Calculated properties

According to PBEsol, the point defect Co(Ni) in Nb6NiAu (space group Pm-3, No. 200) (site fraction 1/4) has a substitution energy of 0.0 eV.
According to HSE06, the point defect Cs(Ba) in K2BaBiH (space group P2/m, No. 10) (site fraction 1/6) (remark: doubtful: it includes the strain energy of another functional's geometry) has a substitution energy of 1.5 eV.
According to PBEsol, the point defect Ta(Zr) in FeB-type ZrGe (site fraction 1/16) has a substitution energy of 1.6 eV.
According to r2SCAN, the point defect Sn(Sb) (site 3 of 6) in InGa2Sb3 (space group P3m1, No. 156) (site fraction 1/18) has a substitution energy of 0.7 eV.
At the r2SCAN level, the point defect Zn(Pd) in WPd12 (space group Im-3, No. 204) (site fraction 1/24) shows a substitution energy of -1.1 eV.
According to SevenNet-l3i5 (machine-learned potential), Si substituting for Ge in Yb2SnGe2 (space group P4/mbm) (1 in 12) has a substitution energy of 0.4 eV.
At the PBEsol level, the point defect N(O) (site 1 of 4) in MoInO4 (space group P21/c, No. 14) (site fraction 1/32) shows a substitution energy of 2.9 eV.
According to HSE06, the point defect Ir(P) in Ag3PS4 (space group Pmn21, No. 31) (site fraction 1/4) has a substitution energy of 2.1 eV.
At the r2SCAN level, the point defect Pb(Zr) (15-fold site) in Zr3AlS (space group Cmcm, No. 63) (site fraction 1/18) shows a substitution energy of 2.2 eV.
At the PBEsol level, Bi substituting for Si in Mg2Si (space group Fm-3m) (1 in 16) (remark: doubtful) shows a substitution energy of 0.0 eV.
At the PBEsol level, the point defect I(Se) (site 1 of 2) in Zr6C2NSe3 (space group C2/m, No. 12) (site fraction 1/9) shows a substitution energy of 2.1 eV.
According to r2SCAN, the point defect Hg(Ga) in Hf2Zn2Ga (space group P4/mbm, No. 127) (site fraction 1/6) has a substitution energy of 0.6 eV.
According to r2SCAN, the point defect Pb(Sn) (next to 1 Ge, 2 Si and 1 Sn) in Sn2GeSi2 (space group P-1, No. 2) (site fraction 1/12) (remark: doubtful: it includes the strain energy of another functional's geometry) has a substitution energy of 0.4 eV.
At the r2SCAN-L level, the point defect Ir(Pb) in PbSe2 (space group I4/mcm, No. 140) (site fraction 1/8) shows a substitution energy of 2.3 eV.
According to HSE06, the point defect Mo(Te) in InSiTe3 (space group P-31m, No. 162) (site fraction 1/18) (remark: doubtful: it includes the strain energy of another functional's geometry) has a substitution energy of 3.3 eV.
According to PET-OMat-S+D3(BJ) (machine-learned potential), the point defect Sb(Se) (site 3 of 4) in TiSnS2Se2 (space group P3m1, No. 156) (site fraction 1/16) has a substitution energy of 1.2 eV.